crystal; case; functional; remark; result
excess nitrogen atom in a-W2C; not ZPE-corrected, mean across cells; r²SCAN; "not checked against measurements; the chain of hops may not join up in DFT; for H in metallic glasses such barriers are mostly above the measured ones; a learned potential made the glass"; permeation activation energy EP per atom with respect to N2 gas 1.52 eV
excess sulfur atom in a-Ti37Al27C36; not ZPE-corrected, mean across cells; PBEsol on rescaled r²SCAN geometries; "not checked against measurements; a cell of the glass isn't fully settled; the settled glass's own saddles weren't calculated, which makes the barrier unsure; for H in metallic glasses such barriers are mostly above the measured ones; a learned potential made the glass"; Ea,perm (per atom, vs. triplet S2 gas) -0.33 eV
excess oxygen atom in a-Cu50Ta50; in one cell, at the highest saddle of the easiest endless path, with nearby atoms Ta 2.00, Ta 2.01, Ta 2.04, Ta 2.13 Å away, without zero-point energy; r²SCAN; "not checked against measurements; for H in metallic glasses such barriers are mostly above the measured ones; a learned potential made the glass"; "Ea,perm (per atom, vs. triplet O2 gas) -2.63 eV; diffusion barrier 1.45 eV"
excess argon atom in a-TaN; in one cell, at the highest saddle of the easiest endless path, with nearby atoms Ta 2.41, Ta 2.43, N 2.45, Ta 2.47, N 2.48, N 2.56, Ta 2.57, N 2.60 Å away, without zero-point energy; RPBE on rescaled r²SCAN geometries; "not checked against measurements; a saddle's energy may be too low, if the glass itself settled; for H in metallic glasses such barriers are mostly above the measured ones; a learned potential made the glass"; "permeation activation energy per atom relative to Ar gas 8.86 eV; diffusion barrier 5.04 eV"
excess bromine atom in a-Ru50Ta50; not ZPE-corrected, mean across cells; RPBE on rescaled r²SCAN geometries; "not checked against measurements; the chain of hops may not join up in DFT; for H in metallic glasses such barriers are mostly above the measured ones; a learned potential made the glass"; permeation activation energy EP per atom with respect to Br2 gas 4.41 eV
excess fluorine atom in a-Ta4N; in one cell, at the highest saddle of the easiest endless path, with nearby atoms Ta 2.15, Ta 2.17, Ta 2.23, Ta 2.30 Å away, without zero-point energy; r²SCAN; "not checked against measurements; for H in metallic glasses such barriers are mostly above the measured ones; a learned potential made the glass"; permeation activation energy EP per atom with respect to F2 gas -1.31 eV
excess carbon atom in a-Ta4N; in one cell, at the highest saddle of the easiest endless path, with nearby atoms Ta 2.01, Ta 2.02, Ta 2.11, Ta 2.20 Å away, without zero-point energy; r²SCAN; "not checked against measurements; a cell of the glass isn't fully settled; the settled glass's own saddles weren't calculated, which makes the barrier unsure; for H in metallic glasses such barriers are mostly above the measured ones; a learned potential made the glass"; EP per atom, from diamond 0.76 eV
excess sulfur atom in a-TaN; in one cell, at the highest saddle of the easiest endless path, with nearby atoms N 1.65, Ta 2.42, Ta 2.59, Ta 2.60, Ta 2.67, Ta 2.86, Ta 3.05, Ta 3.07 Å away, without zero-point energy; r²SCAN; "not checked against measurements; the glass itself settled at a saddle, which makes this unsure; for H in metallic glasses such barriers are mostly above the measured ones; a learned potential made the glass"; Ea,perm (per atom, vs. triplet S2 gas) 2.61 eV
excess oxygen atom in a-Ti47N33O20; in one cell, at the highest saddle of the easiest endless path, with nearby atoms Ti 1.93, Ti 2.00, Ti 2.08, Ti 2.15 Å away, without zero-point energy; PBEsol on rescaled r²SCAN geometries; "not checked against measurements; an unconverged hop may be higher; exchange with the host's own atoms wasn't searched, and may be easier; for H in metallic glasses such barriers are mostly above the measured ones; a learned potential made the glass"; Ea,perm (per atom, vs. triplet O2 gas) -1.87 eV
excess nitrogen atom in a-Ti35Al15N50; single-cell result, rate-determining transition state of the easiest path percolating through the periodic cell, local environment Al 1.87, Ti 1.91, Ti 1.91, Ti 2.19 Å, without zero-point energy; PBEsol on rescaled r²SCAN geometries; "not checked against measurements; exchange with the host's own atoms wasn't searched, and may be easier; for H in metallic glasses such barriers are mostly above the measured ones; a learned potential made the glass"; "permeation activation energy EP per atom with respect to N2 gas 0.72 eV; diffusion barrier 3.13 eV"
excess carbon atom in a-Ir45Ta55; in one cell, at the highest saddle of the easiest endless path, with nearby atoms Ir 1.99, Ta 2.07, Ta 2.22, Ta 2.24, Ta 2.45 Å away, without zero-point energy; r²SCAN; "not checked against measurements; for H in metallic glasses such barriers are mostly above the measured ones; a learned potential made the glass"; "EP per atom, from diamond 1.15 eV; diffusion barrier 2.05 eV"
excess nitrogen atom in a-Ta4N; in one cell, at the highest saddle of the easiest endless path, with nearby atoms Ta 2.02, Ta 2.12, Ta 2.15, Ta 2.33, Ta 2.33 Å away, without zero-point energy; RPBE on rescaled r²SCAN geometries; "not checked against measurements; exchange with the host's own atoms wasn't searched, and may be easier; for H in metallic glasses such barriers are mostly above the measured ones; a learned potential made the glass"; "permeation activation energy EP per atom with respect to N2 gas -0.24 eV; diffusion barrier 2.04 eV"
excess argon atom in a-Ti37Al27C36; in one cell, at the highest saddle of the easiest endless path, with nearby atoms Ti 2.30, C 2.48, Al 2.56, Ti 2.63 Å away, without zero-point energy; RPBE on rescaled r²SCAN geometries; "not checked against measurements; a saddle's energy may be too low, if the glass itself settled; an unconverged hop may be higher; for H in metallic glasses such barriers are mostly above the measured ones; a learned potential made the glass"; permeation activation energy per atom relative to Ar gas 6.76 eV
excess oxygen atom in a-Ti42C17N41; saddle point that sets the percolation threshold energy in one cell, nearby Ti at 1.85, 2.02 and 2.12 Å, not ZPE-corrected; PBEsol on rescaled r²SCAN geometries; "not checked against measurements; an unconverged hop may be higher; for H in metallic glasses such barriers are mostly above the measured ones; a learned potential made the glass"; Ea,perm (per atom, vs. triplet O2 gas) -0.43 eV
excess helium atom in a-WSi2; one cell, migration-limiting saddle on the easiest endless route, neighbours W 2.05 Å, Si 2.21 Å, Si 2.36 Å, zero-point energy not included; PBEsol on rescaled r²SCAN geometries; "not checked against measurements; for H in metallic glasses such barriers are mostly above the measured ones; a learned potential made the glass"; permeation activation energy per atom relative to He gas 3.72 eV
excess carbon atom in a-Ru70Ta30; in one cell, at the highest saddle of the easiest endless path, with nearby atoms Ru 1.97, Ru 2.05, Ru 2.08, Ta 2.13, Ru 2.15, Ru 2.36 Å away, without zero-point energy; RPBE on rescaled r²SCAN geometries; "not checked against measurements; for H in metallic glasses such barriers are mostly above the measured ones; a learned potential made the glass"; "EP per atom, from diamond 1.08 eV; diffusion barrier 1.00 eV"
excess oxygen atom in a-Ni50Ta50; not ZPE-corrected, mean across cells; PBEsol on rescaled r²SCAN geometries; "not checked against measurements; for H in metallic glasses such barriers are mostly above the measured ones; a learned potential made the glass"; Ea,perm (per atom, vs. triplet O2 gas) -1.88 eV
excess sulfur atom in a-Ti35Al15N50; in one cell, at the highest saddle of the easiest endless path, with nearby atoms Ti 2.33, Ti 2.41, Ti 2.43, Ti 2.60, N 2.61, N 2.66, Ti 2.96 Å away, without zero-point energy; PBEsol on rescaled r²SCAN geometries; "not checked against measurements; the glass itself settled at a saddle, which makes this unsure; for H in metallic glasses such barriers are mostly above the measured ones; a learned potential made the glass"; Ea,perm (per atom, vs. triplet S2 gas) 1.57 eV